DFT results

When the (110) surface of RhLaBa2O6 (space group Fm-3m) (6.0 Å thick layer) is calculated with r2SCAN+D3(BJ), the ionization potential is 3.7 eV.

We ran PBEsol on the Se_S defect (next to 2 Te and 1 Zr) in a sheet of ZrTeS4 (site fraction 1/48) and found that its ionization potential is 6.0 eV.

We ran HISS on the (010) surface of Hf2N2O (space group P2_1/m) (3.4 Å thick layer) and found that its ionization potential is 6.0 eV.

We ran TASK on the (010) surface of Ga2InAsSb2 (space group Imm2) (12.9 Å thick layer) and found that its ionization potential is 4.8 eV.

When a sheet of Zr2SSe3 (space group Pmn21) (1 layer) is calculated with LDA, the ionization potential is 5.9 eV.

We ran LDA on the (010) surface of InBi2S4I (space group C2/m) (5.9 Å thick layer) and found that its ionization potential is 5.5 eV.

We ran r2SCAN on the (010) surface of Al2GaP2As (space group Imm2) (7.8 Å film) and found that its ionization potential is 5.7 eV.

We ran r2SCAN on the (010) surface of ordered Mg0.5Hg0.5S (space group Pmc2_1) (14.0 Å thick layer) and found that its ionization potential is 6.5 eV.

We ran WC on the (110) surface of RbKNaSb (space group F-43m) (14.4 Å film) and found that its ionization potential is 2.2 eV.

We ran r2SCAN on the (100) surface of BiCaS2Cl (space group C2/m) (19.7 Å thick layer) and found that its ionization potential is 5.6 eV.

When the (11-20) surface of Zn3Mg2Se4Te (space group R3m) (8.2 Å thick layer) is calculated with PBEsol, the ionization potential is 5.8 eV.

When the (100) surface of ordered Ga0.8Al0.2Sb (space group I-4m2) (4.3 Å thick layer) is calculated with PBEsol, the ionization potential is 4.9 eV.

We ran PBEsol on the (11-20) surface of ZnCdBeTe3 (space group P3m1) (8.5 Å thick layer) and found that its ionization potential is 5.3 eV.

When a slab cut parallel to the (100) plane of Ba2OHI (film thickness ~12 Å, plane indexed on the ordered lattice, Ca replacing the outermost Ba atoms) is calculated with sX-LDA, the ionization potential is 5.9 eV.

When the (110) surface of MgSO4 (space group I4_1/amd) (9.3 Å thick layer) is calculated with r2SCAN, the ionization potential is 8.3 eV.

When the (11-20) surface of ordered In0.75Ga0.25As (space group P3m1) (8.4 Å thick layer) is calculated with HISS+SOC, the ionization potential is 5.6 eV.

We ran LDA on a slab cut parallel to the (110) plane of ScRbCs2F6 (film thickness ~13 Å, plane indexed on the ordered lattice, H replacing the outermost F atoms) and found that its ionization potential is 4.6 eV.

When the (100) surface of Gd2Te3 (space group Pnma) (11.9 Å film) is calculated with r2SCAN, the ionization potential is 6.1 eV.

When the (010) surface of orthorhombic GaAgS2 (11.9 Å thick layer) is calculated with GAM, the ionization potential is 6.1 eV.

We ran rev-vdW-DF2 on a sheet of IrSF (space group P3m1) (2 layers) (remark: doubtful) and found that its ionization potential is 5.0 eV.

We ran PBEsol+U on the (0001) surface of AmCl3 (space group P6_3/m) (8.2 Å thick layer) and found that its ionization potential is 7.1 eV.

When the (11-20) surface of HfMgAs2 (space group R3m) (5.7 Å thick layer) is calculated with HSE06, the ionization potential is 4.7 eV.

We ran LDA on the (010) surface of Pb2MgSSe2 (space group Imm2) (5.9 Å thick layer) and found that its ionization potential is 4.7 eV.

We ran r2SCAN on the (001) surface of PtSbAs (space group P213) (12.4 Å film) and found that its ionization potential is 5.0 eV.